compound & symmetry & system & experiment & functional & remark & result \\
\hline
ordered BeS0.5Te0.5 & #122 & - & - & r2SCAN+rVV10 & - & hole mass (harmonic mean over directions) 0.549 m_e \\
ordered In0.25Ga0.75P0.25Sb0.75 & #38 & under biaxial strain of +1.5% in the (100) plane & - & TASK & - & median energy of the optical transitions 3.917 eV \\
Ru2Ge & P-62m & - & - & r2SCAN & - & elastic constant C33 352.9 GPa; elastic constant C44 121.6 GPa; Poisson's ratio (Hill average) 0.341; longitudinal speed of sound in a polycrystal 5.781 km/s; transverse speed of sound in a polycrystal 2.838 km/s; elastic Debye temperature 391.3 K \\
SnZnSb2 & #122 & uniaxially strained by +2.4% along [110], zero transverse strain & unstrained SnZnSb2 (chalcopyrite, I-42d): band gap = 0.4 eV (298 K) & HSE06 & - & computed smallest direct gap 0.311 eV \\
TiZnGeO5 & #15 & - & - & MACE-MPA-0 (machine-learned potential) & without LO-TO splitting & highest zone-center phonon 809 cm⁻¹ \\
karrooite (Ti2MgO5) & - & sheared by +3.6% between the [010] and [100] axes & unstrained Ti2MgO5 (Cmcm): band gap = 3.6 eV (298 K) & LDA & - & computed smallest direct gap 2.810 eV \\
Ga2Al4P5As & P3m1 & - & - & r2SCAN & - & onset of strong absorption (10 per μm) 3.228 eV; reflectance at 589 nm 27.44 %; refractive index at 589 nm 3.200; extinction coefficient at 589 nm 0.002; refractive index at 193 nm 1.643; extinction coefficient at 193 nm 2.985 \\
FeGe2 & P4/mmm & spins alternating (100) planes & FeGe2 (I4/mcm): ordered moment = 1 μB (for Fe, 4.2 K, approximate) & PBEsol & - & density of states within about 0.4 eV of the Fermi level 0.568 states/eV per atom; largest spin moment on one atom 0.128 μB; energy relative to the ferromagnetic start 2.51 meV per Fe atom \\